Computed values

## a-InGaZnO₄ at a low density of 5.53 g/cm³, In atom (bonded to 5 O at 2.05 to 2.59 Å), defect-free, melt-quenched sample 8
LAK on r2SCAN geometries results
remark: such values missed their lab check, which had only other elements; a learned potential made the glass; the sign means little, as η is near 1
quadrupole coupling C_Q of ¹¹⁵In: -276 MHz